Calculated properties

Formula	Space group	Case	Theory	Remark	Result	experiment
ε-AuSn₂	-	-1.5% biaxial strain parallel to (001)	SCAN	-	density of states within about 0.4 eV of the Fermi level 0.370 states/eV per atom	-
L10 CoNi	P4/mmm	-	BLYP	-	density of states within about 0.4 eV of the Fermi level 1.141 states/eV per atom; spin polarisation near the Fermi level -70.79 %; largest spin moment on one atom 1.608 μB	CoNi (Fm-3m): ordered moment = 1.8 μB (for Co, neutron diffraction)
zirconium titanium molybdenum nitride Zr₃Ti₃MoN₇	Cm, No. 8	-	WC	-	density of states within about 0.4 eV of the Fermi level 0.449 states/eV per atom	-
TiTaW2	P-3m1	+1% uniaxial strain along [11-20]	PBEsol	-	density of states within about 0.4 eV of the Fermi level 1.000 states/eV per atom; energy relative to the unstrained cell 0.983 meV/atom; uniaxial stress, positive in tension 2.001 GPa	-
AuCu₃Sn₄ intermetallic	P6̄m2, No. 187	+3.6% shear, axes [11̄00] and [0001]	PBE	-	density of states within about 0.4 eV of the Fermi level 0.337 states/eV per atom	-
Ti3AlC2	P63/mmc	-3% biaxial strain in the (0001) plane	r2SCAN	doubtful: the average over energy may be far from the value at the Fermi level itself, and can even change the other way	density of states within about 0.4 eV of the Fermi level 0.318 states/eV per atom	-
MnFe₂Pd₄Ni₅ intermetallic	Pmmm, No. 47	-	PBEsol	-	density of states within about 0.4 eV of the Fermi level 0.754 states/eV per atom; spin polarisation near the Fermi level -44.11 %; largest spin moment on one atom 3.630 μB	-
SSeSnZn	Pmc2₁, No. 26	-	LDA	-	density of states within about 0.4 eV of the Fermi level 0.070 states/eV per atom; highest zone-centre vibration of the computed cell 345.1 cm⁻¹	-
Li2Au3Cl6	C2/m	-	PBEsol	doubtful: the average over energy may be far from the value at the Fermi level itself, and can even change the other way	density of states within about 0.4 eV of the Fermi level 0.368 states/eV per atom	-
titanium molybdenum aluminum carbide Ti₃Mo₃Al₂C₄	P3m1, No. 156	-2% biaxial strain parallel to (101̄0)	PBE	-	density of states within about 0.4 eV of the Fermi level 0.426 states/eV per atom; energy relative to the unstrained cell 12.67 meV/atom; mean in-plane stress, positive in tension -8.260 GPa	-
CaPb₉Co₂ intermetallic	P6/mmm, No. 191	in the CaMg₉Co₂ lattice	PBEsol	-	density of states within about 0.4 eV of the Fermi level 0.654 states/eV per atom	-
MnFeNi₂ intermetallic	Pmmm, No. 47	-	AM05	-	density of states within about 0.4 eV of the Fermi level 0.973 states/eV per atom; largest spin moment on one atom 2.844 μB	-
tungsten titanium molybdenum telluride WTiMo₂Te₈	Cm, No. 8	+1.5% biaxial strain parallel to (100)	rev-vdW-DF2	-	density of states within about 0.4 eV of the Fermi level 0.421 states/eV per atom; mean in-plane stress, positive in tension 1.810 GPa	-
rhombohedral Bi	R3̄m, No. 166	-	PBEsol	doubtful	density of states within about 0.4 eV of the Fermi level 0.192 states/eV per atom	-
GePdPt₇Si₇	Pm, No. 6	-0.75% uniaxial strain parallel to [001]	r2SCAN	-	density of states within about 0.4 eV of the Fermi level 0.252 states/eV per atom; energy relative to the unstrained cell 0.506 meV/atom; uniaxial stress, positive in tension -1.409 GPa	-
C₃Ge₃Hf₂Si₄	P3m1, No. 156	-	rSCAN	-	density of states within about 0.4 eV of the Fermi level 0.263 states/eV per atom	-